Computed values

According to vdW-DF-cx, Cd5Ir6Al (Immm) has a volume per atom of 16.0 Å^3/atom.
At the rVV10 level, Pb3GeSe4 (C2/m) shows a volume per atom of 31.0 Å^3/atom.
According to r2SCAN+rVV10, CsInBiH (P3m1) (+2% biaxial strain in the (0001) plane) has a volume per atom of 33.4 Å^3/atom.
At the HSE06+D3(BJ) level, C4H10N2S4 (P21/c) shows a volume per atom of 12.2 Å^3/atom.